{"compound": "[TiO(C3H4O3)(OH)2]2- (solvent: water)", "system": "distorted trigonal bipyramidal, singlet, ligand bound by 1 alcohol O and 1 carboxyl O; ligand, in any protonation state: L-lactate", "method": "ωB97M-V/SMD//B3LYP-D4 with no outer waters", "Wiberg bond order between titanium and the ligand's alcohol oxygen": 0.63, "Wiberg bond order between titanium and the coordinated carboxyl oxygen": 0.33, "WBI for the terminal Ti–oxo bond": 1.67, "WBI_min(Ti–OH)": 0.65, "maximum Ti–OH Wiberg bond index": 0.72}